Simulation summary

We ran HSE on V$_3$Ru$_4$Ni(100) (I4/mmm) (film thickness 6.3 Å) and found that its vacuum work function is 4.85 eV. When CoNi$_2$Sn$_4$(001) (C2/m) (film thickness 10.0 Å) is calculated with HSE, the vacuum work function is 4.13 eV. When Zr$_3$CuAl$_3$Si$_2$(10$\bar{1}$0) (P$\bar{6}$2m) (film thickness 17.4 Å) is calculated with GGA-PBEsol, the vacuum work function is 3.65 eV. We ran HSE on the (101) surface of Sc3Cu2Al (P4/mmm) (9.2 Å film) and found that its vacuum work function is 3.58 eV. We ran GGA-PBEsol on Hf$_2$ZrTiN$_4$(11$\bar{2}$0) (R$\bar{3}$m) (film thickness 4.7 Å) and found that its vacuum work function is 3.43 eV. When a (100) film of Ta4Mo (about 11 Å thick ({210} on the underlying cubic axes), with Ni for the outermost Ta) is calculated with GGA-PBEsol, the vacuum work function is 4.52 eV. When the (100) surface of BaMnCoP2 (I-4m2) (7.6 Å film) is calculated with GGA-PBEsol, the vacuum work function is 3.73 eV. We ran r²SCAN on the (11-20) surface of NiAl6 (R-3) (11.0 Å film) and found that its vacuum work function is 4.06 eV. When a (001) surface slab of Y$_3$Ag$_8$ (~11 Å thick ({210} of the parent cubic lattice), outermost Ag replaced by Cu) is calculated with r²SCAN, the vacuum work function is 3.52 eV. We ran r²SCAN on MoAl(100) (P4/nmm) (film thickness 9.6 Å) and found that its vacuum work function is 4.04 eV. When Rb$_4$IrO$_4$(100) (I4/m) (film thickness 16.3 Å) is calculated with GGA-PBEsol (remark: not the ground state), the vacuum work function is 1.57 eV. We ran mBEEF on the (10-10) surface of Mg6ZnIn2 (P-62m) (7.0 Å film) and found that its vacuum work function is 4.07 eV. We ran GGA-PBEsol on the (10-11) surface of TiNi6Ge6 (P6/mmm) (7.5 Å film) and found that its vacuum work function is 4.77 eV. When the (010) surface of RuSb (Pnma) (5.7 Å film) is calculated with r²SCAN, the vacuum work function is 4.58 eV. We ran HSE on a (100) surface slab of YMnFeGe$_2$ (approx. thickness 8 Å, Cr instead of the outermost Mn) (remark: doubtful) and found that its vacuum work function is 4.13 eV. When Fe$_5$Co$_3$Pt$_2$(110) (P4/mmm) (film thickness 7.7 Å) is calculated with HISS, the vacuum work function is 4.75 eV.